At the r2SCAN+rVV10 level, a wurtzite-phase Al0.67Sc0.33N(0001) layer between two molybdenum (110) contacts held at the same potential (8 cation planes thick, ordered alloy with zigzag chains of the rarer cation, bcc Mo strained to fit the film, single domain, with Si in place of all the outermost cations at its top interface, polarized toward the top interface, at the interface that the polarization points away from) (remark: not checked against measurements) shows an areal density of contacts from the film's N to the electrode's Mo of 19.3 per nm², a shortest length of contacts from the film's N to the electrode's Mo of 2.06 Å, a mean length of contacts from the film's N to the electrode's Mo of 2.32 Å, an areal density of contacts from the film's Al to the electrode's Mo of 13.3 per nm², a shortest length of contacts from the film's Al to the electrode's Mo of 2.66 Å and a mean length of contacts from the film's Al to the electrode's Mo of 2.92 Å.